Formula & Space group & System & Functional & Remark & Result \\
\hline
YbRu$_2$Ge$_2$(100) slab & I4/mmm, #139 & d$_{slab}$ = 8.4 Å & GGA-PBEsol & doubtful: the average over energy may be far from the value at the Fermi level itself, and can even change the other way & DOS near E$_F$ (about ±0.2 eV) 2.042 states/eV per atom \\
La$_2$Au$_2$Al & P4/mbm, #127 & - & SevenNet-l3i5 (machine-learned potential) & doubtful: it relaxed to a cell whose proportions differ from the given one's by over 8% & lowest Γ-point phonon frequency excluding acoustic modes (imaginary reported as negative) 24.52 cm⁻¹ \\
Sr$_3$MgIn(001) slab & Cmcm, #63 & d$_{slab}$ = 11.5 Å & r²SCAN & - & mean NN distance 3.430 angstrom; film thickness t from the outermost nuclear positions 9.059 angstrom; minimum distance between any two atoms 3.380 angstrom \\
Ti5Te & Cmmm & (100) surface, 4.0 Å film & PBEsol+DMFT & - & max. long-lived d moment (PM state) 0.448 μ_B; largest instantaneous d-electron local moment 1.768 μ_B; quasiparticle mass enhancement 1/Z 1.316 \\
ZrRuP & P31m, #157 & point defect V$_{P}^{×}$ (next to 6 Ru and 3 Zr), 27-site supercell & GGA-PBEsol & - & DOS near E$_F$ (about ±0.4 eV) 0.478 states/eV per atom \\
Co & - & (0001)-oriented slab, ~10 Å thick, outermost Co replaced by Ir & PBEsol+SOC & - & magnetization M 1.05 μ_B/atom \\
AlGaTeSe$_4$ & I$\bar{4}$, #82 & - & r²SCAN & - & harmonic mean of the directional hole effective masses 0.977 m_e; Voigt–Reuss–Hill shear modulus 21.34 GPa; E$_{Hill}$ 48.32 GPa; mixing energy relative to Al$_2$TeSe$_4$ and Ga$_2$TeSe$_4$ in the I4/m structure 1.874 meV per atom; VRH Poisson's ratio 0.132; aggregate compressional wave velocity V$_P$ 3.248 km s⁻¹ \\
Y$_2$CoNiO$_6$ & R$\bar{3}$, #148 & point defect Zn$_{Ni}$, on 1 of 4 sublattice sites & GGA-PBEsol & doubtful & substitutional energy -0.90 eV \\
RuNi$_2$Cu(110) slab & P4/mmm, #123 & d$_{slab}$ = 5.4 Å & DFT-LDA & - & E$_{surf}$ 3.17 J m⁻² \\
L10 VPt(110) slab & - & d$_{slab}$ = 17.0 Å & r²SCAN & - & calculated energy gap 0.00 eV \\
ordered In$_{0.5}$Al$_{0.5}$S & P$\bar{1}$, #2 & - & WC & doubtful: the gap is so narrow that the bands may be inverted & average electron effective mass 0.19 m_e \\
YCoAl$_2$ & Cmcm, #63 & - & r²SCAN & - & DOS near E$_F$ (about ±0.2 eV) 0.718 states/eV per atom \\